Computed values

crystal & symmetry & method & computed band gap [eV] \\
\hline
monoclinic CdSn2Te2Se & C2, no. 5 & HSE06 & 0.00 \\
monoclinic Rb4AuI2Cl & P2/m, no. 10 & mTASK & 5.96 \\